Simulation summary

compound  case  theory  remark  result
organosilicate glass (SiCOH) with one methyl group to three Si (modelled as Si30C10O55H30)  reaction Si-O + CH3OH → Si-OCH3 + H-O of one molecule with one Si-O bond, at one 1.62 Å bond picked for a low transition state, with the attacked Si bonded to 4 O, and the leaving O to 2 Si at an angle of 122° to the bond, with the molecule beside it, before it reacts  r2SCAN+rVV10  the glass is a bond-switching model  Bader charge of the attacked Si 3.26 e; Bader charge of the leaving O -1.63 e; Bader charge of the molecule's O -1.20 e; Bader charge of the transferred H 0.63 e
a-SiOC (9 at.% C, H-free, Si42C10O64 supercell)  reaction Si-C + H2S → Si-SH + H-C of one molecule with one Si-C bond, at one 1.93 Å bond picked as typical, with the attacked Si bonded to 2 O and 2 C, and the leaving C to 4 Si at angles of 108°, 111° and 127° to the bond, before the molecule comes  r2SCAN+rVV10  the glass is a bond-switching model  Bader charge of the attacked Si 3.00 e; Bader charge of the leaving C -2.74 e
a-SiC:H (42 at.% H, Si40C44H60)  reaction Si-C + H2S → Si-SH + H-C of one molecule with one Si-C bond, at one 1.9 Å bond picked for a low transition state, with the attacked Si bonded to 4 C, and the leaving C to 4 Si at angles of 86°, 121° and 122° to the bond, at the transition state  r2SCAN+rVV10  the glass is a bond-switching model  Bader charge of the attacked Si 2.66 e; Bader charge of the leaving C -2.20 e; Bader charge of the molecule's S -0.48 e; Bader charge of the transferred H 0.01 e
Si28B24N54C8H10 model of amorphous SiBCN with 8 at.% hydrogen  reaction Si-N + HBr → Si-Br + H-N of one molecule with one Si-N bond, at one 1.69 Å bond picked as typical, with the attacked Si bonded to 3 N and 1 C, and the leaving N to 1 H and 2 Si at angles of 110° and 123° to the bond, before the molecule comes  r2SCAN+rVV10  the glass is a bond-switching model  Bader charge of the attacked Si 3.06 e; Bader charge of the leaving N -2.05 e
glassy SiO2 of low density  reaction Si-O + HCl → Si-Cl + H-O of one molecule with one Si-O bond, before the reactant molecule is introduced, at a 1.62 Å bond chosen as representative, target Si bound to 4 O, leaving-group O shared by 2 Si with a bridging angle of 129°  r2SCAN+rVV10  the glass is a bond-switching model  Bader charge of the attacked Si 3.26 e; Bader charge of the leaving O -1.62 e
non-crystalline Al2SiO5  reaction Si-O + H2 → Si-H + H-O of one molecule with one Si-O bond, one Si–O site (1.57 Å) chosen for a low transition state, Si attacked and bonded to 4 O, O leaving and bonded to 1 Si and 1 Al at 147° to the bond, at the saddle point of the reaction  r2SCAN+rVV10  a learned potential made the glass; other bonds change too; the highest of 2 saddles; the attacked bond doesn't fully break  Bader charge of the attacked Si 3.15 e; Bader charge of the leaving O -1.54 e; Bader charge of the molecule's attacking H -0.68 e; Bader charge of the transferred H 0.67 e
non-crystalline Si2N2O  reaction Si-N + CH3OH → Si-OCH3 + H-N of one molecule with one Si-N bond, at one 1.73 Å bond picked for a low transition state, with the attacked Si bonded to 1 O and 3 N, and the leaving N to 3 Si at angles of 93° and 156° to the bond, before the molecule comes  r2SCAN+rVV10  a learned potential made the glass  Bader charge of the attacked Si 3.10 e; Bader charge of the leaving N -2.31 e
organosilicate glass (SiCOH) with 25% of the bridging O atoms replaced by CH2 (Si32C16O48H32 supercell)  reaction Si-O + H2S → Si-SH + H-O of one molecule with one Si-O bond, activated complex for one scissile bond of 1.64 Å, chosen for a low-energy TS, Si under attack linked to 3 O and 1 C, leaving-group O linked to 2 Si at 135° to that bond  r2SCAN+rVV10  the glass is a bond-switching model  Bader charge of the attacked Si 3.00 e; Bader charge of the leaving O -1.53 e; Bader charge of the molecule's S -0.59 e; Bader charge of the transferred H 0.64 e